PBE gives a neutral Pd-on-Hg antisite in L10 HgPd (32 atoms/cell) a density of states within about 0.4 eV of the Fermi energy of 0.308 states/eV per atom. rev-vdW-DF2 predicts that a neutral missing Se atom (site 2 of 7) in TaHf3Se7Te (P3m1) (36 atoms/cell) has a density of states within about 0.4 eV of the Fermi energy of 0.277 states/eV per atom. r2SCAN+rVV10 predicts that a neutral missing C atom in Ge7C (C2/m) (32 atoms/cell) has a density of states within about 0.4 eV of the Fermi energy of 0.142 states/eV per atom. PBE predicts that Mn substituting for Ni (site 1 of 3) in FeNi6 (R-3m) (4.17% Mn) has a density of states within about 0.4 eV of the Fermi energy of 1.340 states/eV per atom, a spin polarisation in the vicinity of the Fermi level of -55.52 %, a net spin magnetisation per cell of 27.77 Bohr magnetons and a max. atomic spin moment ms of 3.071 Bohr magnetons. PBEsol gives a La-for-Sr substitution (site 2 of 3) in RuTiZrSr3O9 (P3m1) (doped with 16.7% lanthanum) a density of states within about 0.4 eV of the Fermi energy of 0.221 states/eV per atom, a spin polarisation in the vicinity of the Fermi level of -60.65 %, a net spin magnetisation per cell of 3 Bohr magnetons and a max. atomic spin moment ms of 0.826 Bohr magnetons. PBEsol predicts that a neutral Sr vacancy in SrZn2Sb2 (P-3m1) (30-atom cell) has a density of states within about 0.4 eV of the Fermi energy of 0.221 states/eV per atom. PBEsol predicts that Co2Fe3Mn3 (P-4m2) (remark: doubtful) has a density of states within about 0.4 eV of the Fermi energy of 1.084 states/eV per atom, a spin polarisation in the vicinity of the Fermi level of 26.92 % and a max. atomic spin moment ms of 2.505 Bohr magnetons. PBE+D4 gives B20 BeAu (remark: doubtful) a density of states within about 0.4 eV of the Fermi energy of 0.211 states/eV per atom. PBE predicts that RuSi (P-6m2) has a density of states within about 0.4 eV of the Fermi energy of 0.562 states/eV per atom. r2SCAN predicts that Ti5C2N3 (C2/m) has a density of states within about 0.4 eV of the Fermi energy of 0.320 states/eV per atom. LAK predicts that Ti8C5 (R-3m) has a density of states within about 0.4 eV of the Fermi energy of 0.454 states/eV per atom. PBEsol predicts that a neutral S interstitial in Nb4VS8 (P63/mmc) (26-atom cell) has a density of states within about 0.4 eV of the Fermi energy of 0.268 states/eV per atom, a spin polarisation in the vicinity of the Fermi level of 40.94 %, a net spin magnetisation per cell of 2.266 Bohr magnetons and a max. atomic spin moment ms of 1.387 Bohr magnetons. optB86b-vdW predicts that a neutral Ge vacancy in Si4Ge3C (P-43m) (32-atom cell) has a density of states within about 0.4 eV of the Fermi energy of 0.244 states/eV per atom. PBE gives a neutral In-on-Li antisite (next to 4 In and 4 Li) in Li2PdIn (F-43m) (32-atom cell) a density of states within about 0.4 eV of the Fermi energy of 0.353 states/eV per atom. AM05 predicts that ZrHfC2 (R-3m) has a density of states within about 0.4 eV of the Fermi energy of 0.141 states/eV per atom. PBEsol predicts that Ge5Si2C (P3m1) has a density of states within about 0.4 eV of the Fermi energy of 0.105 states/eV per atom.